Formula & System & Theory & Remark & Result \\
\hline
O-vacancy defect near the interface of an amorphous HfO$_2$ film on amorphous InGa$_3$Zn$_2$O$_8$ & 5.0 Å deep in the a-InGa$_3$Zn$_2$O$_8$ layer measured from interface 2, bonded to 2 Ga and 1 In & HSE06 hybrid DFT & one site in one model; one charge is only metastable; the glass itself may hold the carrier; a nearby site is lower; a lower state of another sort isn't counted; includes a wider rearrangement of the stack; not converged with the cell's size; a lower structure may be missing; this method missed its lab check & Fermi level above the amorphous InGa$_3$Zn$_2$O$_8$ VBM at which charge states +2 and 0 have equal formation energy 3.13 eV; E$_{CBM}$(a-InGa$_3$Zn$_2$O$_8$) − ε(+2/0) -0.27 eV; Fermi level above the amorphous HfO$_2$ VBM at which charge states +2 and 0 have equal formation energy 2.91 eV; E$_{CBM}$(a-HfO$_2$) − ε(+2/0) 2.64 eV \\
O-vacancy defect near the interface of an amorphous Al$_2$O$_3$ film on amorphous InGa$_3$Zn$_2$O$_8$ & 2.6 Å deep in the a-InGa$_3$Zn$_2$O$_8$ layer measured from interface 1, bonded to 1 Ga and 2 Zn & TASK & one site in one model; the glass itself may hold the carrier; includes a wider rearrangement of the stack; not converged with the cell's size; a lower structure may be missing; the same calculation in HSE06 missed its lab check & Fermi level above the amorphous InGa$_3$Zn$_2$O$_8$ VBM at which charge states +2 and 0 have equal formation energy 2.00 eV \\